Simulation summary

Crystal; System; Functional; Remark; ΔE_B(O 1s, initial state) with respect to the pristine-film O average [eV]; ΔE_B(O 1s, initial state) with respect to the same site in the defect-free cell [eV]
amorphous InGaZnO4 (a-InGaZnO4); "O atom (bonded to 2 Ga and 1 Zn; 2.83 Å from the defect) at an O vacancy holding one H (charge -1; as H on metal; the missing O was bonded to 1 In and 3 Ga; nearest metals Ga at 2.0 Å, Ga at 2.2 Å, Ga at 2.5 Å, In at 2.5 Å and In at 2.9 Å)"; r2SCAN; "not checked against measurements; a learned potential made the glass; metals trap two of the electrons, and in HSE06 such forms are almost never as stable as charge +1; without the cell's charged background, about 0.2 eV higher per unit of positive charge; with the core hole its sign may differ"; 0.15; 0.16